We ran DFT (r2SCAN) on Ag1 La1 Mg4 (space group P-62m) and found that its permittivity at 633 nm (ε1) is -12 and its permittivity at 633 nm (ε2) is 17. We ran DFT (r2SCAN) on N1 Pt1 Ti3 (space group R-3c) and found that its permittivity at 633 nm (ε1) is 3.8 and its permittivity at 633 nm (ε2) is 18. We ran DFT (r2SCAN) on Ca3 Ga4 Si2 (space group C2/m) and found that its permittivity at 633 nm (ε1) is 6.8 and its permittivity at 633 nm (ε2) is 17. We ran DFT (r2SCAN) on Hf1 N5 Ti5 (space group C2/m) and found that its permittivity at 633 nm (ε1) is -10 and its permittivity at 633 nm (ε2) is 18. When Ba1 Bi1 N1 Sr2 (space group P4/mmm) is calculated with r2SCAN+rVV10, the permittivity at 633 nm (ε1) is 10 and the permittivity at 633 nm (ε2) is 6.0. When Al3 Rh2 Ru1 Sc3 (space group P-62m) is calculated with DFT (r2SCAN), the permittivity at 633 nm (ε1) is 6.6 and the permittivity at 633 nm (ε2) is 13. When Au1 In1 Zr2 (space group I4/mmm) is calculated with DFT (r2SCAN), the permittivity at 633 nm (ε1) is 0.21 and the permittivity at 633 nm (ε2) is 11. When Cr1 Ir2 Ti3 (space group P4/mmm) is calculated with DFT (r2SCAN), the permittivity at 633 nm (ε1) is 6.9 and the permittivity at 633 nm (ε2) is 28. We ran DFT (r2SCAN) on Cu5 Pd6 Sc1 (space group Cmmm) and found that its permittivity at 633 nm (ε1) is -5.1 and its permittivity at 633 nm (ε2) is 23. We ran DFT (r2SCAN) on La2RuCu2 (space group C2/m) and found that its permittivity at 633 nm (ε1) is -0.08 and its permittivity at 633 nm (ε2) is 23. We ran DFT (r2SCAN) on Mg2Pt2In (space group C2/c) and found that its permittivity at 633 nm (ε1) is -2.9 and its permittivity at 633 nm (ε2) is 13. We ran DFT (r2SCAN) on Au2 Sb1 Si1 (space group R-3m) and found that its permittivity at 633 nm (ε1) is -30 and its permittivity at 633 nm (ε2) is 26. We ran DFT (r2SCAN) on Nb2 Pd8 Pt1 (space group C2/m) and found that its permittivity at 633 nm (ε1) is 3.5 and its permittivity at 633 nm (ε2) is 35. When Sr3Pt8Ag (space group R3m) is calculated with DFT (r2SCAN), the permittivity at 633 nm (ε1) is -8.5 and the permittivity at 633 nm (ε2) is 20. When Au4 Ga1 Sn1 (space group Cmc2_1) is calculated with DFT (r2SCAN), the permittivity at 633 nm (ε1) is -24 and the permittivity at 633 nm (ε2) is 18. When Bi2 Pt1 Sr1 (space group Cmmm) is calculated with r2SCAN+rVV10, the permittivity at 633 nm (ε1) is 2.8 and the permittivity at 633 nm (ε2) is 15. We ran DFT (r2SCAN) on LaNiSiH (space group P4/nmm) and found that its permittivity at 633 nm (ε1) is 5.4 and its permittivity at 633 nm (ε2) is 18. We ran DFT (r2SCAN) on Mg4 Sr1 Y3 (space group P4/mmm) and found that its permittivity at 633 nm (ε1) is -4.0 and its permittivity at 633 nm (ε2) is 14. We ran DFT (r2SCAN) on Ag1 La2 Rh1 Zn4 (space group Amm2) and found that its permittivity at 633 nm (ε1) is -1.9 and its permittivity at 633 nm (ε2) is 21. We ran DFT (r2SCAN) on Al3 Cu1 Mg2 (space group P6_3/mmc) and found that its permittivity at 633 nm (ε1) is -23 and its permittivity at 633 nm (ε2) is 33. We ran DFT (r2SCAN) on Mg4 Pd5 Y1 (space group P4/mmm) and found that its permittivity at 633 nm (ε1) is -9.6 and its permittivity at 633 nm (ε2) is 9.9. We ran DFT (r2SCAN) on Ba2ZnGa2 (space group Immm) and found that its permittivity at 633 nm (ε1) is 1.6 and its permittivity at 633 nm (ε2) is 14. When SrMg6Si2 (space group P4/mmm) is calculated with DFT (r2SCAN), the permittivity at 633 nm (ε1) is -4.2 and the permittivity at 633 nm (ε2) is 32. When ThCr2Si2-type LaNi2As2 is calculated with DFT (r2SCAN), the permittivity at 633 nm (ε1) is -0.76 and the permittivity at 633 nm (ε2) is 11.